First-principles data

* Si dangling bond backed by two C and one N near the nitrided SiO2/4H-SiC(11-20) interface, 0.6 Å into the 4H-SiC from interface 2, total charge 0, reaction: Si• + H2 → Si-H + H: DFT-r2SCAN (remark: one path at one site in one model; the end was held apart, and is no minimum; the same calculation in HSE06 missed its lab check) formation energy of the final state from the neutral dangling bond and gas-phase H2 0.85 eV